{"formula": "cubic ruthenium aluminide", "sg": "#221", "case": "antisite mixing between the sublattices, long-range order parameter S = 0.51, with 1 fully ordered and 0 fully disordered", "xc": "LDA on PBEsol geometries", "remark": "run without spin, though such a defect may be magnetic", "DOS at E_F [states/(eV atom)]": 0.60, "energy per atom relative to the perfect crystal [eV atom⁻¹]": 0.261}
{"formula": "tetragonal dimolybdenum nitride", "sg": "#141", "case": "aluminum atoms randomly occupying molybdenum lattice sites, 6.2 defects per 100 lattice sites, i.e. 9% of the Mo sublattice", "xc": "LDA on PBEsol geometries", "remark": "the perfect host distorts too; even the perfect host changes shape in PBEsol, so it may not keep this structure", "DOS at E_F [states/(eV atom)]": 0.53}
{"formula": "cubic copper", "sg": "#225", "case": "freestanding 0.72-nm-thick (100)-oriented thin film, 4 atomic planes, ordered array of 7.8 O adatoms per nm² on the upper surface", "xc": "PBEsol on rescaled r2SCAN geometries", "N(E_F) per atom of the conductor [states/(eV atom)]": 0.366}
{"formula": "CoSi2", "sg": "Fm-3m", "case": "free-standing 0.71 nm thick (100) film, 5 atomic layers, both faces Si-terminated, with 7.1 H atoms/nm² adsorbed in an ordered layer on the top face", "xc": "PBEsol on rescaled r2SCAN geometries", "N(E_F) per atom of the conductor [states/(eV atom)]": 0.321}
{"formula": "tetragonal molybdenum disilicide", "sg": "#139", "case": "freestanding 0.23-nm-thick (110)-oriented thin film, 1 monolayer", "xc": "RPBE on rescaled r2SCAN geometries", "DOS at E_F [states/(eV atom)]": 0.738}
{"formula": "cubic molybdenum", "sg": "#229", "case": "randomly located hydrogen interstitial defects (H_i), concentration of 3.0 per 100 host sites", "xc": "PBEsol", "DOS at E_F [states/(eV atom)]": 0.57}
{"formula": "hexagonal niobium disilicide", "sg": "#180", "case": "freestanding 0.66-nm-thick (0001)-oriented thin film, 3 ML thick", "xc": "RPBE on rescaled r2SCAN geometries", "DOS at E_F [states/(eV atom)]": 0.784}
{"formula": "orthorhombic Al2Ti", "sg": "#65", "case": "Ti lattice sites left vacant at random, 6.2 defects per 100 lattice sites, i.e. 19% of the Ti sublattice", "xc": "PBEsol", "DOS at E_F [states/(eV atom)]": 0.51}